Formula; Space group; Functional; Result
Ca2V(HPO4)2(PO4)·H2O; No. 15; HSE; calculated bandgap energy 3.4 eV
C7H6HgI2N2; No. 14; r²SCAN+rVV10; bulk modulus B 12 GPa
Y3Ni8In; No. 160; r²SCAN; mean atomic volume 15 Å³ per atom
K2FeC4O4; Fddd; r²SCAN; "formation energy relative to the convex hull 330 meV atom⁻¹; atomisation energy per atom 5.36 eV/atom; density ρ 2.23 g/cm^3"
Ca2Pd7Al12; No. 174; r²SCAN; ΔE_f -0.7 eV/atom
Nb3O7F; No. 65; r²SCAN; "avg. Bader vol. (Nb) 8.8 Å³; avg. Bader vol. (O) 13.4 Å³; avg. Bader vol. (F) 13.0 Å³"
YFe2SiB; No. 107; r²SCAN; mean Fe spin magnetic moment including the spin polarization it induces 1.82 μ_B
TlAgPb2Cl6; No. 146; r²SCAN+rVV10; "avg. Bader vol. (Tl) 32.9 Å³; avg. Bader vol. (Ag) 21.1 Å³; avg. Bader vol. (Pb) 24.9 Å³; avg. Bader vol. (Cl) 32.1 Å³"